Calculated properties

FeSi (Pm-3m), -1% biaxial strain in the (110) plane
functional: TPSS
cell volume per atom: 10.1 Å^3/atom

WTa2V3C3 (P3m1)
functional: optPBE-vdW
enthalpy of formation: -0.47 eV per atom

Zr6PtSb2 (P-62m), +1.2% biaxial strain in the (11-20) plane
functional: r²SCAN+SOC
density of states N(E) averaged over approximately EF ± 0.2 eV: 0.657 states/eV per atom
strain energy: 4.023 meV atom⁻¹
⟨σ∥⟩ (tension positive): 2.398 GPa

K2LiSb (R3m)
functional: r²SCAN
remark: doubtful: two programs disagree under PBEsol
lattice constant c: 17.02 Å

RuRh2Zn (P4/mmm)
functional: r²SCAN
electron-phonon resistivity at 300 K: 11.1 μΩ-cm

InGa2Al3P6 (P-4m2)
functional: EV93
hole conductivity effective mass (directional harmonic mean): 0.342 m_0

Sr3Bi2Se6 (R-3m)
functional: HISS
calculated electronic band gap: 1.46 eV

CGeSi3 (R3m)
functional: GGA-PBEsol
lowest Γ-point phonon frequency excluding acoustic modes (imaginary reported as negative): 55.98 cm⁻¹

Cu2CaSiS3Se (Cm)
functional: QSGW
calculated electronic band gap: 3.24 eV

Sc3VO6 (R3)
functional: r²SCAN
enthalpy of formation: -3.49 eV per atom

CsKAuSb (P21/m)
functional: r²SCAN+D3(BJ)-ATM
remark: doubtful
mean clamped-ion dielectric constant: 6.608
directionally averaged long-wavelength refractive index: 2.571

LuInAl2O6 (P-3m1)
functional: GGA-PBEsol
static relative permittivity: 12.5